DFT results

Crystal; Symmetry; Theory; Volume [Å³ per atom]
SrPbHfTiO6; Pmmm, #47; SevenNet-l3i5 (machine-learned potential); 13.3